MACE-MPA-0+D3(BJ) (machine-learned potential) gives orthorhombic AgC2N3 [Cmcm] (remark: doubtful: it relaxed to a cell whose proportions differ from the given one's by over 8%) a bulk modulus of 19 GPa.

MACE-MPA-0 (machine-learned potential) gives Ba5Bi2OSe [P4/mmm] (remark: without LO-TO splitting) a highest-frequency Γ mode without LO–TO splitting of 158 cm⁻¹.

optB86b-vdW predicts that monoclinic PbSn4GeSi2 [Cm] has a density of states within about 0.4 eV of the Fermi energy of 0.157 states/eV per atom.

evGW0@r²SCAN predicts that triclinic Hg2Cd3MgSe2Te4 [P1] has a computed E_gap of 1.14 eV.

hybrid DFT (HSE06) predicts that cubic Cu7Rh [Fm-3m] has an atomic volume of 12.2 A^3/atom.

DFT (r2SCAN) gives Ta2Si3C4Ge [I-4m2] a ρ of 6.899 g cm⁻³, an average nearest-neighbour interatomic distance of 1.998 Å, a length of lattice vector a of 3.302 Å, a lattice parameter c of 25.03 Å and an average of the 4 shortest interatomic distances from the Ta site of 2.088 Å.

DFT (r2SCAN) gives MgScCu4 [F-43m] a density of states within about 0.2 eV of the Fermi energy of 0.488 states/eV per atom, an isotropically averaged Drude plasma energy of 4.830 eV and a ρ0λ averaged over transport directions of 11.76 10⁻¹⁶ Ω m².

MACE-MPA-0 (machine-learned potential) gives tetragonal Zn2Cu4HfMg [P4/mmm] a bulk modulus of 102 GPa.

DFT (r2SCAN) predicts that monoclinic ZnCdMg2Te4 [Cm] (+0.75% uniaxial strain along [010]) has a strain-induced change in total energy of 0.247 meV per atom and a σ_uniaxial (tensile > 0) of 0.318 GPa.

DFT (r2SCAN) predicts that tetragonal In2Zn2Sc3Lu [I4mm] has a heat of formation of -0.48 eV/atom.

hybrid DFT (HSE06) gives Ti2Ag [I4/mmm] (-1.5% uniaxial strain along [001]) a density of states within about 0.2 eV of the Fermi energy of 0.357 states/eV per atom, an average Fermi velocity of 5.437 10⁵ m/s, a strain-induced change in total energy of 0.563 meV per atom and a σ_uniaxial (tensile > 0) of -0.642 GPa.

DFT (r2SCAN) gives monoclinic Tl2RbKO2 [Cm] (remark: without LO-TO splitting) a highest-frequency Γ mode without LO–TO splitting of 371 cm⁻¹.

DFT (r2SCAN) predicts that trigonal W2Si3C5 [P3m1] has a softest optical mode frequency at q = 0 (negative if unstable) of 56.63 cm⁻¹.

LAK gives NiAs-type ScTe (+2% uniaxial strain along [1-100]) a density of states within about 0.2 eV of the Fermi energy of 0.777 states/eV per atom.

In the lab, unstrained Li2O (Fm-3m) shows a static permittivity of 8.8 (polycrystal, 298 K). DFT (r2SCAN) gives Li2O [Pnma] (+1% uniaxial strain along [010], other dimensions held) a total (electronic + ionic) dielectric constant of 13.4.

rVV10 predicts that trigonal Sn3S2Se2Te2 [P3m1] has a heat of formation of -0.24 eV/atom.

SCAN predicts that tetragonal Mg5SeTe4 [I-4m2] (-2% biaxial strain in the (001) plane) has a computed E_gap of 2.75 eV.

DFT (PBEsol) gives tetragonal ZnCs2Cl4 [I4/mmm] an atomic volume of 29.9 A^3/atom.

DFT (PBEsol) gives hexagonal Al3RhIr2Mg3 [P-62m] an atomic volume of 15.3 A^3/atom.

DFT (PBEsol) predicts that LaPd2Au [R-3m] has a density of states within about 0.2 eV of the Fermi energy of 0.411 states/eV per atom, an average Fermi velocity of 6.355 10⁵ m/s, a Hill-averaged shear modulus GH of 25.00 GPa, a polycrystalline Young's modulus (Hill) of 68.26 GPa, a C11 of 165.7 GPa and a C12 of 82.66 GPa.

DFT (r2SCAN) gives tetragonal CuCo2SrO4 [P4/mmm] (remark: doubtful: the cell and its end members may not have kept one structure) a mixing enthalpy with respect to P4/mmm SrCu3O4 and P4/mmm SrCo3O4 of 2.437 meV per atom.

DFT (PBEsol) gives rhombohedral Ta5Si [R-3m] an atomic volume of 17.3 A^3/atom.

MACE-MPA-0+D3(BJ) (machine-learned potential) predicts that rhombohedral Pb2AlNaO6 [R3] has an atomic volume of 12.5 A^3/atom.

DFT (PBEsol) gives cubic RuLa [Pm-3m] (on the lattice of YRu) a computed E_gap of 0.00 eV.